Calculated properties

Formula & Symmetry & System & Theory & Remark & Surface energy [J m-2] \\
\hline
CuGeTi (010) surface & No. 62 & 5.7 Å thick film & DFT (LDA) & doubtful: it includes the strain energy of another functional's geometry & 2.2 \\
Mn₂NiPt₆ (010) surface & No. 69 & 11.3 Å thick film & SOGGA & not the ground state; doubtful: it includes the strain energy of another functional's geometry & 2.1 \\